Computed values

PBE+D4 run on Ba₄P₂FCl (space group C2/m) finished: atomic volume = 33 Å^3/atom
PBE run on Al₂RhCo (space group P4/mmm) finished: magnetic moment = 0.1 μB/atom
WC run on PtRu (space group P4/mmm), +1.6% isotropic strain within the (001) plane (remark: without LO-TO splitting) finished: highest optical phonon frequency at Γ = 204 cm^-1
PBE+U run on Fe₂SrP₄O₁₄ (space group P1̄) finished: maximum local spin moment = 4.390 Bohr magnetons